- Cs3PaU2O9 [P-3m1]: r2SCAN shifted to the HSE06 gap zero-frequency electronic refractive index 2.03, high-frequency dielectric constant 4.11, optical constant n at 589 nm 2.07, long-wavelength birefringence 0.000, Δn(589 nm) 0.000, reciprocal dispersive power 36
- CsBSe2 [C2/c]: r2SCAN+rVV10 shifted to the HSE06 gap zero-frequency electronic refractive index 2.10, high-frequency dielectric constant 4.41, optical constant n at 589 nm 2.17, long-wavelength birefringence 0.196, Δn(589 nm) 0.222, reciprocal dispersive power 21
- C₁₆H₁₆HgN₂O₈S₂ [No. 2]: r2SCAN+rVV10 shifted to the HSE06 gap zero-frequency electronic refractive index 1.85, high-frequency dielectric constant 3.41, optical constant n at 589 nm 1.90, long-wavelength birefringence 0.417, Δn(589 nm) 0.473, reciprocal dispersive power 20
- Rb₂AmTe₃O₁₂ [No. 166]: r2SCAN shifted to the HSE06 gap zero-frequency electronic refractive index 1.83, high-frequency dielectric constant 3.35, optical constant n at 589 nm 1.87, long-wavelength birefringence 0.083, Δn(589 nm) 0.106, reciprocal dispersive power 24
- Ba₂CaPo₃ [No. 164]: r2SCAN+rVV10 shifted to the HSE06 gap zero-frequency electronic refractive index 2.57, high-frequency dielectric constant 6.60, optical constant n at 589 nm 2.94, long-wavelength birefringence 0.015, Δn(589 nm) 0.042, direct-transition absorption onset at α = 1 × 10⁴ cm⁻¹ 2.44 eV
- KNa₂SnF₈ [No. 10]: r2SCAN shifted to the HSE06 gap zero-frequency electronic refractive index 1.39, high-frequency dielectric constant 1.92, optical constant n at 589 nm 1.40, long-wavelength birefringence 0.125, Δn(589 nm) 0.147, reciprocal dispersive power 41
- Ba₂HfSnO₆ [No. 225]: r2SCAN shifted to the HSE06 gap zero-frequency electronic refractive index 1.99, high-frequency dielectric constant 3.94, optical constant n at 589 nm 2.02, reciprocal dispersive power 45, direct-transition absorption onset at α = 1 × 10⁴ cm⁻¹ 6.21 eV, calculated energy difference ΔE (absorption onset minus band gap) 0.38 eV
- BaMnCl6 [C2/c]: r2SCAN+U+rVV10 shifted to the HSE06 gap zero-frequency electronic refractive index 2.11, high-frequency dielectric constant 4.45, optical constant n at 589 nm 2.57, long-wavelength birefringence 0.059, Δn(589 nm) 0.402, direct-transition absorption onset at α = 1 × 10⁴ cm⁻¹ 1.98 eV
- BiCuSF₂ [No. 63]: r2SCAN shifted to the HSE06 gap zero-frequency electronic refractive index 2.29, high-frequency dielectric constant 5.24, optical constant n at 589 nm 2.43, long-wavelength birefringence 0.253, Δn(589 nm) 0.349, reciprocal dispersive power 11
- K₂Ni(H₂P₂O₇)₂·2H₂O [No. 2]: r2SCAN+U shifted to the HSE06 gap zero-frequency electronic refractive index 1.53, high-frequency dielectric constant 2.34, optical constant n at 589 nm 1.54, long-wavelength birefringence 0.048, Δn(589 nm) 0.049, reciprocal dispersive power 82
- RbFeBr₃ [No. 2]: r2SCAN+U+rVV10 shifted to the HSE06 gap zero-frequency electronic refractive index 1.78, high-frequency dielectric constant 3.18, optical constant n at 589 nm 1.82, long-wavelength birefringence 0.048, Δn(589 nm) 0.056, reciprocal dispersive power 28
- C₈H₁₆Cl₃N₄S₂Sb [No. 2]: r2SCAN+rVV10 shifted to the HSE06 gap zero-frequency electronic refractive index 1.85, high-frequency dielectric constant 3.41, optical constant n at 589 nm 1.91, long-wavelength birefringence 0.088, Δn(589 nm) 0.108, reciprocal dispersive power 17
- C6H17GeN3S3 [P-1]: r2SCAN+rVV10 shifted to the HSE06 gap zero-frequency electronic refractive index 1.86, high-frequency dielectric constant 3.45, optical constant n at 589 nm 1.90, long-wavelength birefringence 0.081, Δn(589 nm) 0.091, reciprocal dispersive power 28
- MgIrF₆ [No. 148]: r2SCAN shifted to the HSE06 gap zero-frequency electronic refractive index 1.64, high-frequency dielectric constant 2.68, optical constant n at 589 nm 1.85, long-wavelength birefringence 0.038, Δn(589 nm) 0.279, direct-transition absorption onset at α = 1 × 10⁴ cm⁻¹ 2.19 eV
- ZnN2F2 [P-3m1]: r2SCAN+rVV10 shifted to the HSE06 gap zero-frequency electronic refractive index 1.46, high-frequency dielectric constant 2.14, optical constant n at 589 nm 1.47, long-wavelength birefringence 0.106, Δn(589 nm) 0.110, reciprocal dispersive power 86
- Mn(NH₃)₂I₂ [No. 12]: r2SCAN+U+rVV10 shifted to the HSE06 gap zero-frequency electronic refractive index 1.89, high-frequency dielectric constant 3.56, optical constant n at 589 nm 1.94, long-wavelength birefringence 0.122, Δn(589 nm) 0.138, reciprocal dispersive power 24
- KCe(SO₄)₂·H₂O [No. 14]: r2SCAN+U shifted to the HSE06 gap zero-frequency electronic refractive index 1.56, high-frequency dielectric constant 2.43, optical constant n at 589 nm 1.57, long-wavelength birefringence 0.029, Δn(589 nm) 0.030, reciprocal dispersive power 90; vs observed: refractive index = 1.553 (single crystal, at 591 nm, least principal value, 298 K)
- Ba₂ScNpO₆ [No. 225]: r2SCAN shifted to the HSE06 gap zero-frequency electronic refractive index 2.02, high-frequency dielectric constant 4.09, optical constant n at 589 nm 2.06, reciprocal dispersive power 31, direct-transition absorption onset at α = 1 × 10⁴ cm⁻¹ 3.42 eV, calculated energy difference ΔE (absorption onset minus band gap) 0.46 eV
- LaCo₃Cr₄O₁₂ [No. 204]: r2SCAN+U shifted to the HSE06 gap zero-frequency electronic refractive index 2.56, high-frequency dielectric constant 6.57, optical constant n at 589 nm 2.96, direct-transition absorption onset at α = 1 × 10⁴ cm⁻¹ 2.31 eV, calculated energy difference ΔE (absorption onset minus band gap) 0.02 eV, direct-transition absorption onset at α = 10 × 10⁴ cm⁻¹ 2.44 eV
- Ac2CrTeO8 [P-1]: r2SCAN shifted to the HSE06 gap zero-frequency electronic refractive index 2.00, high-frequency dielectric constant 4.01, optical constant n at 589 nm 2.08, long-wavelength birefringence 0.227, Δn(589 nm) 0.283, direct-transition absorption onset at α = 1 × 10⁴ cm⁻¹ 2.44 eV
- Ba₄PtRe₂O₁₂ [No. 12]: r2SCAN shifted to the HSE06 gap zero-frequency electronic refractive index 2.42, high-frequency dielectric constant 5.84, optical constant n at 589 nm 2.81, long-wavelength birefringence 0.183, Δn(589 nm) 0.575, direct-transition absorption onset at α = 1 × 10⁴ cm⁻¹ 2.17 eV
- Sr₂OSe [No. 129]: r2SCAN+rVV10 shifted to the HSE06 gap zero-frequency electronic refractive index 2.06, high-frequency dielectric constant 4.25, optical constant n at 589 nm 2.14, long-wavelength birefringence 0.044, Δn(589 nm) 0.058, reciprocal dispersive power 18
- BiMg₂VO₆ [No. 62]: r2SCAN shifted to the HSE06 gap + spin-orbit coupling zero-frequency electronic refractive index 2.02, high-frequency dielectric constant 4.09, optical constant n at 589 nm 2.08, long-wavelength birefringence 0.072, Δn(589 nm) 0.084, reciprocal dispersive power 24
- NaSF₅ [No. 62]: r2SCAN shifted to the HSE06 gap zero-frequency electronic refractive index 1.47, high-frequency dielectric constant 2.17, optical constant n at 589 nm 1.49, long-wavelength birefringence 0.118, Δn(589 nm) 0.124, reciprocal dispersive power 54